Computed values

formula & method & interfacial energy [J/m^2] \\
\hline
ZrTe3/CdSe (000-1) & r2SCAN & 0.23 \\
Mg2Er/AlN (000-1) & r2SCAN & 1.23 \\
TaB on GaP(001) & r2SCAN & 1.84 \\
Mg2Er/Ge (110) & r2SCAN & -1.26 \\
PtGe/GaN (10-10) & r2SCAN & 1.47 \\
ScSe/β-Ga2O3 (100) & r2SCAN & -3.30 \\
Nb3Au2/GaAs (110) & r2SCAN & 0.57 \\
TiAl on 3C-SiC(001) & r2SCAN & 1.59 \\
GdSi2 on Ge(001) & r2SCAN & -0.19 \\
Ru2P/InAlP2 (110) & r2SCAN & 0.61 \\
ZrNi3/AlN (10-10) & r2SCAN & 1.55 \\
YB2/diamond (100) & r2SCAN & 3.15 \\
YNi/InAlP2 (001) & r2SCAN & -1.41 \\
IrGe/ZnO (10-10) & r2SCAN & 1.31 \\
MoNi3 on AlAs(001) & r2SCAN & 0.97 \\
Ni2Si/AlAs (110) & r2SCAN & 1.52 \\